Calculated properties

When the gas-phase ion-pair formation e⁻ + MoCl5(SMe) → MoCl5⁻ + SMe⁺ (rearranged) + e⁻ is calculated with B2GP-PLYP-D3(BJ)//ωB97X-D3(BJ) (remark: not checked against measurements), the thermochemical threshold energy at 0 K is 4.76 eV.
We ran CCSD(T)//ωB97X-D3(BJ) on the gas-phase dissociative ionization e⁻ + ZnMe2(NCMe) → ZnMe(NCMe) + CH3⁺ + 2 e⁻ (NCMe: acetonitrile) (remark: not checked against measurements) and found that its thermochemical threshold energy at 0 K is 13.01 eV.